DFT-PBEsol run on (110)-oriented CrNi5 surface [P4/mmm], 6.9 Å thick (remark: doubtful) finished: surface formation energy = 2.81 J m⁻²
r²SCAN+rVV10 run on (100)-oriented RuCoNi surface [I4mm], 10.2 Å thick (remark: doubtful: it includes the strain energy of another functional's geometry) finished: surface formation energy = 2.77 J m⁻²
EAM (force field) run on NiCuAl3 [R3m], (11-20) surface, 8.3 Å film finished: surface formation energy = 1.33 J m⁻²
DFT-PBEsol run on (11-20)-oriented YVN2 surface [P63/mmc], 6.1 Å thick finished: surface formation energy = 2.16 J m⁻²
DFT (r2SCAN) run on (10-10)-oriented TiMoN2 surface [P-3m1], 9.8 Å thick finished: surface formation energy = 2.02 J m⁻²
hybrid DFT (HSE06) run on LaCuNiGe2 [P4/nmm], (100) surface, 8.4 Å film (remark: doubtful: it includes the strain energy of another functional's geometry) finished: surface formation energy = 1.38 J m⁻²
r²SCAN+SOC run on In3Ga2Te5 [I4/mmm], (110) surface, 6.1 Å film (remark: doubtful: it includes the strain energy of another functional's geometry) finished: surface formation energy = 0.14 J m⁻²
SevenNet-l3i5 (machine-learned potential) run on (100)-oriented V4Fe4Ir5 surface [I4/m], 9.4 Å thick finished: surface formation energy = 2.67 J m⁻²
MS0 run on (100)-oriented ZrCo2As2 surface [P4/nmm], 7.9 Å thick (remark: doubtful: it includes the strain energy of another functional's geometry) finished: surface formation energy = 1.18 J m⁻²
DFT (r2SCAN) run on (100)-oriented Ca4BiTe2I surface [I4/mmm], 12.7 Å thick finished: surface formation energy = 0.33 J m⁻²
PET-OMAD-S (machine-learned potential) run on (010)-oriented BaZn2Al5 surface [Immm], 11.0 Å thick finished: surface formation energy = 0.81 J m⁻²
hybrid DFT (HSE06) run on (11-20)-oriented Ga2PSb surface [P3m1], 6.1 Å thick (remark: doubtful: it includes the strain energy of another functional's geometry) finished: surface formation energy = 0.49 J m⁻²